We ran r2SCAN on BaPt2Ge (Pnma) and found that its interband imaginary permittivity ε″ at 3 eV is 12 and its interband imaginary permittivity ε″ at 5 eV is 5.5.
We ran r2SCAN on Y3Ge5 (P-62c) and found that its interband imaginary permittivity ε″ at 3 eV is 18 and its interband imaginary permittivity ε″ at 5 eV is 8.6.
When Sc4Ir2PtZn (R-3m) is calculated with r2SCAN, the interband imaginary permittivity ε″ at 0.5 eV is 92, the interband imaginary permittivity ε″ at 0.75 eV is 72, the interband imaginary permittivity ε″ at 1 eV is 62, the interband imaginary permittivity ε″ at 1.25 eV is 25, the interband imaginary permittivity ε″ at 1.5 eV is 13 and the interband imaginary permittivity ε″ at 2 eV is 9.5.
When SrPt2AlSn (P4/nmm) is calculated with r2SCAN, the interband imaginary permittivity ε″ at 0.5 eV is 70, the interband imaginary permittivity ε″ at 0.75 eV is 54, the interband imaginary permittivity ε″ at 1 eV is 33, the interband imaginary permittivity ε″ at 1.25 eV is 19, the interband imaginary permittivity ε″ at 1.5 eV is 15 and the interband imaginary permittivity ε″ at 2 eV is 8.3.